Computed values

crystal & space group & case & method & distance between P and its closest neighboring atom at the core [Å] & net charge of P at the dislocation core from Löwdin population analysis [e] & distance from the dislocation core center to the most stable site [Å] & excess Voronoi volume of the lowest-energy site, evaluated in the undecorated dislocation core [%] \\
\hline
Pt (platinum) & Fm$\bar{3}$m & phosphorus replacing platinum at the 60-degree (1/2)⟨110⟩ dislocation, Burgers vector 1/2⟨110⟩, line along ⟨110⟩, glide plane (111), one defect per 8.3 Å of line & PBEsol & 2.24 & 0.08 & 2.6 & 7.7 \\